Calculated properties

Formula; Space group; measured; Method; Remark; Result
NaCl(100)/AgGaSe2(110); -; -; r2SCAN+rVV10; -; "work of separation per unit area 0.182 J/m²; d_min (film–substrate) 2.32 Å; potential step due to the interface dipole -0.686 eV"
tetragonal Y3C5; P4/mmm, no. 123; -; DFT (r2SCAN); -; cell volume per atom 15.0 Å^3/atom
In0.125Ga0.875As0.125Sb0.875/AlSb0.875As0.125 grown on GaSb(001); -; -; HSE06+SOC; -; "barrier height for electrons going from In0.125Ga0.875As0.125Sb0.875 to AlSb0.875As0.125 0.626 eV; barrier height for holes going from In0.125Ga0.875As0.125Sb0.875 to AlSb0.875As0.125 0.478 eV; theoretical Eg(In0.125Ga0.875As0.125Sb0.875) 0.404 eV; theoretical Eg(AlAs0.125Sb0.875) 1.51 eV"
ZnTe(110)/Na2Te(111) interface, fit 2; -; -; r2SCAN+rVV10 with HSE06 band edges; -; "barrier height for holes going from ZnTe to Na2Te 0.132 eV; barrier height for electrons going from Na2Te to ZnTe -0.554 eV"
Ba3MgNb2O9(0001)/BiO2(100) interface; -; -; r2SCAN+rVV10 with HSE06 band edges; -; "barrier height for holes going from Ba3MgNb2O9 to BiO2 0.0746 eV; barrier height for electrons going from BiO2 to Ba3MgNb2O9 2.02 eV"
SnS2/MgAl2S4 van der Waals heterostructure; -; -; HSE06 with r2SCAN's spin-orbit shift; -; "theoretical Eg(MgAl2S4) 3.02 eV; theoretical Eg(SnS2) 2.46 eV"
tetragonal Na2ZnSiS4; I-4, no. 82; -; DFT (r2SCAN); -; bulk elastic modulus 39 GPa
In0.375Ga0.625As0.875Sb0.125/Al0.375Ga0.625As0.3125Sb0.6875 grown on InP(001); -; -; HSE06+SOC; -; "barrier height for electrons going from In0.375Ga0.625As0.875Sb0.125 to Al0.375Ga0.625As0.3125Sb0.6875 0.924 eV; barrier height for holes going from In0.375Ga0.625As0.875Sb0.125 to Al0.375Ga0.625As0.3125Sb0.6875 -0.262 eV; theoretical Eg(In0.375Ga0.625As0.875Sb0.125) 0.502 eV; theoretical Eg(Al0.375Ga0.625As0.3125Sb0.6875) 1.16 eV"
rhombohedral Ti7C3; R-3m, no. 166; -; DFT (r2SCAN); -; "shear modulus 69 GPa; Young's modulus 178 GPa"
Ag(110)/Li3Sb(110), fit 2; -; -; r2SCAN+rVV10; -; "d_min (film–substrate) 2.61 Å; potential step due to the interface dipole 0.366 eV"
KNbO3(100)/PbZrO3(001) interface, fit 2; -; -; r2SCAN+rVV10 with HSE06 band edges; -; "barrier height for holes going from KNbO3 to PbZrO3 -1.63 eV; barrier height for electrons going from PbZrO3 to KNbO3 -1.87 eV"
Ti(0001) on MgF2(110) (rutile structure); -; -; r2SCAN+rVV10 with HSE06 band edges; -; n-type Schottky barrier height 2.39 eV
Pt in contact with BeTe(001); -; -; DFT (r2SCAN); -; areal energy density of the interface -0.762 J/m²
IrAl3; P63/mmc; -; DFT (r2SCAN); -; "crystallographic density Dx 7.42 g/cm3; energy above the lowest-energy combination of other phases -15 meV/atom; crystal binding energy relative to isolated atoms 5.22 eV atom⁻¹; total DOS at the Fermi energy 0.22 per eV per atom"
rhombohedral In3SnO6; R3, no. 146; -; DFT (r2SCAN); -; "crystallographic density Dx 7.11 g/cm3; energy above the lowest-energy combination of other phases 114 meV/atom; crystal binding energy relative to isolated atoms 4.45 eV atom⁻¹; total DOS at the Fermi energy 0.09 per eV per atom"
AlSb(110)/RbSmS2(10-14) interface; -; -; r2SCAN+rVV10 with HSE06 band edges; 4f levels left out; "barrier height for holes going from AlSb to RbSmS2 1.61 eV; barrier height for electrons going from RbSmS2 to AlSb 0.0725 eV"
Pm-3m ScPd3(100) on Pnma CaZrO3(010); -; -; r2SCAN+rVV10; this method failed a lab check: work of separation; work of separation per unit area 2.24 J/m²
Pm-3m SrTiO3(110) on Pnma La2TiO5(001); -; -; r2SCAN+rVV10 with HSE06 band edges; -; "barrier height for holes going from SrTiO3 to La2TiO5 0.536 eV; barrier height for electrons going from La2TiO5 to SrTiO3 -1.22 eV"
In0.5Ga0.5As0.9375Sb0.0625/Al0.5625Ga0.4375As0.375Sb0.625 on InP(001); -; -; HSE06+SOC; -; "barrier height for electrons going from In0.5Ga0.5As0.9375Sb0.0625 to Al0.5625Ga0.4375As0.375Sb0.625 1.03 eV; barrier height for holes going from In0.5Ga0.5As0.9375Sb0.0625 to Al0.5625Ga0.4375As0.375Sb0.625 -0.221 eV; theoretical Eg(In0.5Ga0.5As0.9375Sb0.0625) 0.562 eV; theoretical Eg(Al0.5625Ga0.4375As0.375Sb0.625) 1.37 eV"
Si(100)/CaO(100) interface; -; -; r2SCAN+rVV10 with HSE06 band edges; -; "barrier height for holes going from Si to CaO 2.55 eV; barrier height for electrons going from CaO to Si -1.64 eV"
L12 ZrAl3; Pm-3m; ZrAl3 (tetragonal, I4/mmm): density = 4.1 g/cm³; DFT (r2SCAN); -; "crystallographic density Dx 4.19 g/cm3; energy above the lowest-energy combination of other phases 24 meV/atom; crystal binding energy relative to isolated atoms 4.62 eV atom⁻¹; total DOS at the Fermi energy 0.42 per eV per atom"
Fm-3m SrS(100) on I-42d MgSiAs2(001), fit 2; -; -; r2SCAN+rVV10 with HSE06 band edges; -; "barrier height for holes going from SrS to MgSiAs2 -1.50 eV; barrier height for electrons going from MgSiAs2 to SrS 0.159 eV"
MoTeS/PdSe2 van der Waals heterostructure; -; -; HSE06 with r2SCAN's spin-orbit shift; -; "theoretical Eg(PdSe2) 2.25 eV; theoretical Eg(MoTeS) 1.49 eV"
LaGaO3/NaSbO3 grown on LaAl0.5Ga0.5O3(001); -; -; a dielectric-dependent hybrid+SOC; this method failed a lab check: barrier for electrons; barrier height for electrons going from LaGaO3 to NaSbO3 -3.01 eV
SrF2(110)/PbBi2S4(001) interface, fit 2; -; -; r2SCAN+rVV10 with HSE06 band edges; -; "barrier height for holes going from SrF2 to PbBi2S4 -3.77 eV; barrier height for electrons going from PbBi2S4 to SrF2 4.02 eV"
Ba5Ta4O15(0001)/SiO2(101) [P41212] interface; -; -; r2SCAN+rVV10 with HSE06 band edges; -; "barrier height for holes going from Ba5Ta4O15 to SiO2 3.71 eV; barrier height for electrons going from SiO2 to Ba5Ta4O15 0.504 eV"
SrS(100)/SrCN2(01-12) interface; -; -; r2SCAN+rVV10 with HSE06 band edges; -; "barrier height for holes going from SrS to SrCN2 0.267 eV; barrier height for electrons going from SrCN2 to SrS -0.725 eV"
Pd4Se(100)/InF3(01-12); -; -; r2SCAN+rVV10; this method failed a lab check: work of separation; work of separation per unit area 1.01 J/m²
KCl(110)/SrCN2(01-12) interface; -; -; r2SCAN+rVV10 with HSE06 band edges; -; "barrier height for holes going from KCl to SrCN2 -2.49 eV; barrier height for electrons going from SrCN2 to KCl -0.301 eV"
P213 RhSi(110) on F-43m ZnS(110); -; -; r2SCAN+rVV10; -; "d_min (film–substrate) 2.11 Å; potential step due to the interface dipole 0.249 eV"
In0.25Ga0.75N/In0.375Al0.1875Ga0.4375N on ZnO(0001); -; -; HSE06+SOC; this method failed a lab check: barrier for holes; barrier height for holes going from In0.25Ga0.75N to In0.375Al0.1875Ga0.4375N 0.0231 eV
Ge0.75Si0.25/Ge0.3125Si0.6875 grown on Si0.75Ge0.25(001); -; -; HSE06+SOC; -; "barrier height for electrons going from Ge0.75Si0.25 to Ge0.3125Si0.6875 -0.175 eV; barrier height for holes going from Ge0.75Si0.25 to Ge0.3125Si0.6875 0.457 eV; theoretical Eg(Si0.25Ge0.75) 0.728 eV; theoretical Eg(Si0.6875Ge0.3125) 1.01 eV"